Task: estimate the HSE06 on r2SCAN geometries result for a Ga atom (bonded to 5 O at 1.84 to 2.11 Å) in a-InGaZnO₄ model prepared by cooling at 270 K/ps (defect-free, quenched sample 6) (remark: such values missed their lab check; a learned potential made the glass; the sign means little, as η is near 1).
Answer: nuclear quadrupole coupling constant C_Q of ⁷¹Ga 15.9 MHz